Calculated properties

clean Cu(111), surface Cu atom (bonded to 9 Cu, and to Ge of the adsorbate; level with the adsorbate-free surface's top heavy atom) beside intact adsorbed GeH2, adsorbed at an areal density of 1.14/nm² by r²SCAN+rVV10 (remark: at best metastable, as a reacted form is lower) -> d_min(Cu–Cu) 2.48 Å, maximum Cu–Cu bond length 2.62 Å, Cu–Ge(ads) bond length 2.41 Å